Computed values

Formula; Case; Functional; Remark; Result
hydroxylated (001) surface of monoclinic HfO2 with 7.6 bridging OH groups per nm²; "Cl atom (in ClMoO2; bonded to Mo; accepting an H bond from O) of the adsorbed product of the step O-H* + MoO2Cl2 → O-MoO2Cl* + HCl, 0.95 nm⁻² coverage"; r2SCAN+rVV10; the product may have lower forms; "length of the Cl–Mo bond 2.37 Å; H···acceptor distance of the hydrogen bond accepted from O 2.48 Å; height z (z = 0 at the top heavy atom of the adsorbate-free surface) 1.8 Å"
hydroxylated α-cristobalite SiO2(101) (single silanols, 4.9 OH/nm²); "Cl atom (in Cl2HMoO2; bonded to Mo; accepting an H bond from O; one of 2 alike) of the adsorbed product of the step O-MoOCl3* + H2O → O-MoOCl2(OH)* + HCl (earlier: MoOCl4 binds at O-H and loses Cl as HCl), 0.61 nm⁻² coverage"; r2SCAN+rVV10; the product may have lower forms; "length of the Cl–Mo bond 2.38 Å; H···acceptor distance of the hydrogen bond accepted from O 2.37 Å; height z (z = 0 at the top heavy atom of the adsorbate-free surface) 2.7 Å"
Mo(110) with half a monolayer of O adsorbed at three-fold hollows in a (2×1) pattern; "Cl atom (in Cl4Mo; bonded to Mo, and to 3 Mo of the surface) of reacted MoCl5 (split into Cl4Mo (on Mo and O) and Cl (on Mo)), 0.89 nm⁻² coverage"; r2SCAN+rVV10; other products may be lower; "length of the Cl–Mo bond 2.63 Å; minimum Cl–Mo bond distance to the substrate 2.64 Å; length of the longest bond from chlorine to surface molybdenum 2.92 Å; height z (z = 0 at the top heavy atom of the adsorbate-free surface) 1.0 Å"